Simulation summary

At the r²SCAN level, an O atom (bonded to 1 In and 2 Zn; 3.57 Å from the defect) at an O vacancy (charge +2; the missing O was bonded to 3 In and 1 Zn; nearest metals Zn at 2.1 Å, In at 2.4 Å, In at 2.5 Å, In at 2.6 Å and In at 3.1 Å) in amorphous ternary oxide containing indium and zinc in a mole ratio of 5 to 1 (remark: such values missed their lab check; a learned potential made the glass) shows a NQCC C_Q for ¹⁷O of -3.40 MHz and a quadrupolar asymmetry of 0.51.
According to r²SCAN, Cu substituting for W at the tetragonal WSi₂(110)/Ta-terminated WC-type TaN(0001) coincidence interface (solute on the most compressed W site, one per 0.71 nm², 4:9 cell match, 0.2° rotation, TaN strain 3.1% and 2.3%) (remark: not checked against measurements; an idealized interface, with no sites tried inside the TaN) has a bulk-to-segregation-site energy difference for the solute, substitutional in bulk WSi₂ as reference (negative = exothermic segregation) of -0.17 eV.
According to LAK on r²SCAN geometries, nitrogen-doped diamond (Fd-3m, 3.12% of C sites substituted, 5.5×10²¹ cm⁻³) (periodic dopant array, charge state q = 0, cell fixed to the undoped r2SCAN lattice, local symmetry 3m, no SOC) (remark: not checked against measurements) has a doping-induced energy shift of the lowest VBM sublevel, minority spin of -0.201 eV, a VBM spectral weight in the lowest of its split levels (minority spin) of 65 %, a change in energy with doping of the next-to-lowest level split from the top of the valence band, for minority spin of 0.329 eV and a spectral weight of the second-lowest VBM-derived level (minority spin) of 29 %.
According to LAK ΔSCF on r²SCAN geometries, an O atom (neighbours Ga at 2.04 Å (which has 5 O), In at 2.14 Å (5 O), Zn at 2.18 Å (4 O), In at 2.29 Å (6 O); 2.96 Å from the defect) at an O vacancy (charge +2; the missing O was bonded to 4 In; nearest metals In at 2.2 Å, In at 2.6 Å, In at 2.7 Å, In at 3.1 Å and In at 3.6 Å) in amorphous indium gallium zinc oxide with an atomic ratio of In:Ga:Zn = 3:1:1 (remark: not checked against measurements; a learned potential made the glass; without the cell's charged background, about 0.2 eV higher per unit of positive charge) has an O 1s core-level shift (CLS) from the mean O binding energy in the pristine film of 0.47 eV.
At the r²SCAN with semicore states level, a Zn atom (bonded to 5 O at 1.99 to 2.27 Å) (the lower in coupling of 2 such) in amorphous indium gallium zinc oxide with an atomic ratio of In:Ga:Zn = 5:1:6 (defect-free quenched configuration #6) (remark: such values missed their lab check; a learned potential made the glass) shows a C_Q(⁶⁷Zn) of 13.2 MHz.
According to r²SCAN on r²SCAN+rVV10 geometries, the reaction Si-O + CH3OH → Si-OCH3 + H-O of one molecule with one Si-O bond in non-crystalline HfSiO₄ (attack at the Si of one SiO4 unit, 1.62 Å bond taken as typical, leaving O shared by 2 Si with a bridging angle of 133°) (remark: the same calculation in r2SCAN+rVV10 missed its lab check on reaction energies; a learned potential made the glass; other bonds change too; the search is unsure in glasses with a metal) has a ΔrE relative to the infinitely separated molecule and glass, negative if exoergic of 1.18 eV.
At the RPBE ΔSCF on r²SCAN+rVV10 geometries level, an N atom (bonded to 2 C and Zr) of intact adsorbed ZrCp(NMe2)3 on bare (010) surface of NiSi (space group Pnma, b < a and b < c) (adsorbate coverage of 0.44 per nm²) (remark: not checked against measurements; the thin slab distorts; the surface is metastable, as it has a lower form; partly dissociated, with a bond stretched by over 18%) shows a core-level N 1s binding-energy shift (relative to N bonded to 2 C and Zr in gaseous ZrCp(NMe2)3, a mean over 3 such atoms, after adding the adsorbate-free surface's work function) of -0.16 eV.
At the r²SCAN+rVV10//rev-vdW-DF2 level, the reaction AlH(Me-amd)* → Al(Me-amd)* + H* on Al/Cu-terminated θ-CuAl2(101) (Me-amd: N,N'-dimethylacetamidinate) (remark: this method puts whole depositions too far uphill) shows a ΔEr (each adsorbed species calculated separately) of -0.37 eV.
According to r²SCAN, GeTe (space group R3m) (polar rhombohedral, (011̄1̄) plane sheared in the [101̄1] direction, all other stresses relaxed to zero) has a d(Ge–Te) of the most stretched bond at shear strain γ = 0% of 2.817 Å, a d(Ge–Te) of the most stretched bond at shear strain γ = 1.4% of 2.829 Å, a d(Ge–Te) of the most stretched bond at shear strain γ = 2.4% of 2.842 Å, a d(Ge–Te) of the most stretched bond at shear strain γ = 3% of 2.849 Å, a d(Ge–Te) of the most stretched bond at shear strain γ = 3.5% of 2.854 Å and a d(Ge–Te) of the most stretched bond at shear strain γ = 3.9% of 2.868 Å.
At the r²SCAN ΔSCF on r²SCAN+rVV10 geometries level, a C atom (in C4H12HfN2; bonded to 3 H and N; one of 4 alike) of the adsorbed product of the step Hf(NMe2)3* → Hf(NMe2)2* + NMe2* (earlier: Hf(NMe2)4 dissociates at its bond to NMe2) on bare a-InGaZnO₄ (adsorbate coverage of 0.86 per nm²) (remark: not checked against measurements; one small patch, and a learned potential made the glass; the product may have lower forms) shows a core-level C 1s binding-energy shift relative to C bonded to 3 H and N in gaseous Hf(NMe2)4, a mean over 8 such atoms of 0.17 eV, an initial-state effect on the C 1s CLBE shift, referenced to C bonded to 3 H and N in Hf(NMe2)4 vapor, mean over 8 such atoms of 1.03 eV and a final-state (screening) contribution to the C 1s core-level shift relative to C bonded to 3 H and N in gaseous Hf(NMe2)4, a mean over 8 such atoms of -0.86 eV.
At the r²SCAN level, an O atom (bonded to 4 In; 3.52 Å from the defect) at interstitial H (charge +1; as a hydroxyl; nearest metals Zn at 2.4 Å, In at 2.5 Å, Zn at 2.7 Å, In at 2.8 Å and Ga at 2.8 Å) in amorphous In-Ga-Zn oxide (In:Ga:Zn = 3:1:2) (remark: not checked against measurements; a learned potential made the glass; without the cell's charged background, about 0.2 eV higher per unit of positive charge; with the core hole its sign may differ) shows an O 1s XPS binding energy shift (initial-state approximation) referenced to the mean of all O sites in the defect-free film of 0.02 eV and an O 1s binding energy shift in the initial-state approximation, relative to the same atom without the defect of 0.05 eV.
According to r²SCAN, a Zn atom (bonded to 4 O; 3.89 Å from the defect) at interstitial H (charge -1; as H on metal; nearest metals Ga at 1.6 Å, Zn at 1.9 Å, Ga at 3.0 Å, Ga at 3.3 Å and Ga at 3.6 Å) in amorphous Ga-Zn oxide (Ga:Zn = 2:1) (remark: such values missed their lab check; a learned potential made the glass; usually not the lowest form at this charge; includes a lasting rearrangement of the glass; the sign means little, as η is near 1) has a C_Q(⁶⁷Zn) of 12.9 MHz and a quadrupolar asymmetry of 0.91.
At the LAK on r²SCAN geometries level, an O atom (bonded to 1 In and 2 Ga; 2.71 Å from the defect) at interstitial H (charge +1; as a hydroxyl; nearest metals Ga at 2.4 Å, Ga at 2.5 Å, Ga at 2.9 Å, Ga at 2.9 Å and In at 3.4 Å) in amorphous indium gallium zinc oxide with an atomic ratio of In:Ga:Zn = 2:3:1 (remark: such values missed their lab check; a learned potential made the glass) shows a NQCC C_Q for ¹⁷O of 4.46 MHz.
At the LAK with a full core hole on r²SCAN geometries level, an O atom (of a hydroxyl; neighbours Zn at 1.90 Å (which has 4 O), Zn at 2.03 Å (4 O), In at 2.35 Å (5 O); H at 1.002 Å; 1.0 Å from the defect) at interstitial H (charge +1; as a hydroxyl; nearest metals Zn at 2.5 Å, Zn at 2.5 Å, In at 2.7 Å, In at 3.0 Å and In at 3.0 Å) in amorphous ternary oxide containing indium and zinc in a mole ratio of 1 to 1 (spectral broadening 1 eV, measured ZnO peak used as the energy calibration standard) (remark: not checked against measurements; a learned potential made the glass) shows an O K-edge σ_abs at peak 1 of 2 of 0.77 Mb and a X-ray absorption cross-section σ at the 2nd of 2 O K-edge peaks of 1.72 Mb.
According to r²SCAN+rVV10, the ligand transfer O* + SiF4 → O-SiF3* + F*, which hands F to a top Sn atom (originally bonded to 5 O) on (110)-oriented rutile SnO₂ with a bare surface (A = 1.29 nm² per surface cell) (remark: sensitive to the slab's thickness) has a zero-point energy correction to the activation barrier, relative to the adsorbed state of 0.00 eV, a change in zero-point energy from the separated reactants to the transition state of 0.03 eV, a zero-point vibrational energy correction to the adsorption energy before reaction of 0.03 eV and a ΔZPE of reaction (separated reactants → product) of 0.03 eV.
At the r²SCAN level, S at the coincidence interface of Mo(110) with Ti(0001) (most stable site, one solute atom per 1.05 nm², matched at 15:14 surface cells, rotated by 0.4°, Ti strained by 1.4% and -0.6%) (remark: an idealized interface, with no sites tried inside the Ti; the partner has distorted; a lower, rearranged form isn't counted) shows a distance between the sulfur solute and its closest titanium neighbor of 2.36 Å, a distance between the sulfur solute and its closest molybdenum neighbor of 2.45 Å, a Hirshfeld magnetic moment of the sulfur solute of 0.01 μB and a V_Vor(S solute) of 13.0 Å³.
According to PBEsol on HSE06 geometries, Tc on the Zr site in monoclinic ZrO₂ (space group P2₁/c) (charge -1, spin 1, about C1 symmetry, nucleus: Zr with 7 O at 2.06 to 2.28 Å, 3.34 Å from the atom with the most spin) has a spin-up minus spin-down electron count in the atom's Voronoi cell of 0.008 electrons.
According to optB88-vdW on rev-vdW-DF2 geometries, an ordered monolayer of the carboxylic acid C7H5F9O2 (R-COOH → RCOO* + ½ H2, R = 1H,1H,2H,2H-perfluorohexyl) on pristine Co(0001) (surface density 3.17 molecules per nm², 1 in each cell) (remark: this kind of calculation missed its lab check; such changes were mostly too negative; noisy by about 0.05 eV) has an overlayer-induced change in work function ΔW of -0.18 eV.
According to rev-vdW-DF2, SiHCl₂ on the Si-terminated CoSi₂(111) surface with a precoverage of 4.0 Cp per nm² (lateral cell area: 1.49 nm²) (remark: the layer has a lower arrangement that the search missed) has a minimum adsorbate–surface Si–Co distance of 2.25 Å, a shortest silicon-silicon bond from adsorbate to surface of 2.71 Å, a maximum Cl–Si bond distance in the adsorbate of 2.13 Å and a length of the Si–H bond in the adsorbed state of 1.50 Å.
According to r²SCAN+rVV10//rev-vdW-DF2, AlCl on Al-terminated NiAl(100) (remark: the same calculation in rev-vdW-DF2 missed its lab check on binding energies) has a free energy of adsorption with harmonic vibrational contributions at 200 °C and 10 Pa of -1.89 eV, a free energy of adsorption with harmonic vibrational contributions at 300 °C and 10 Pa of -1.65 eV and a free energy of adsorption with harmonic vibrational contributions at 400 °C and 10 Pa of -1.42 eV.
At the HSE06-D3(BJ)//r²SCAN+rVV10 with a ωB97M-V cluster correction level, the reaction O-H* + O-Zr(NEt2)3* → (O)2Zr(NEt2)2* + HNEt2 (later ligand exchange; following O-H* + Zr(NEt2)4 → O-Zr(NEt2)3* + HNEt2; the grafted Zr is bonded to one O of the surface) on a-SiO₂ (4.1 OH/nm²) (lateral cell size 1.45 nm²) (remark: not checked against measurements; may be largely strain; one patch of a glass that a learned potential made) shows an energy of the separated products relative to the initial state of -0.16 eV, an E_adsorbed products − E_reactants, before desorption of -0.65 eV and a desorption energy of the gas-phase product of 0.50 eV.
At the PBEsol ΔSCF on r²SCAN+rVV10 geometries level, a C atom (in C4H10Al; bonded to 3 H and C; one of 2 alike) of the adsorbed product of the step AlEt3 → AlEt2* + Et* on bare TiN(100) (coverage 0.86 per nm²) (remark: its lab check passed, but had no case like this; the product may have lower forms; the hole is probably overscreened in this small cell) shows a C 1s binding energy (referenced to the Fermi level, calibrated to one measured line) of 285.36 eV.
At the r²SCAN ΔSCF on r²SCAN+rVV10 geometries level, a surface Ga atom (bonded to 3 N, and to Cl of the adsorbate; level with the adsorbate-free surface's top heavy atom) beside reacted HCl (split into Cl (on Ga) and H (on N)) on bare, unpassivated (101̄0) GaN (adsorbate coverage of 1.01 per nm²) (remark: its lab check passed, but had no case like this; its calibration, in a metal, may not carry over; other products may be lower) shows a binding energy Eb of the gallium 2p3/2 level with respect to the vacuum level of the surface without adsorbates (calibrated to one measured line) of 1122.14 eV.
According to r²SCAN, an O atom (bonded to 2 In and 2 Zn; 2.83 Å from the defect) at an O vacancy with one H 3.8 Å away (charge -1; as H on metal; the missing O was bonded to 3 In and 1 Zn; the metals nearest to the vacant site are Zn at 1.8 Å, In at 1.8 Å, In at 2.2 Å, Zn at 2.9 Å and In at 3.2 Å) in amorphous ternary oxide containing indium and zinc in a mole ratio of 2 to 1 (remark: such values missed their lab check; a learned potential made the glass; it may ionize in a larger cell; metals trap two of the electrons, and in HSE06 such forms are almost never as stable as charge +1) has a NQCC C_Q for ¹⁷O of -3.23 MHz and a quadrupolar asymmetry of 0.13.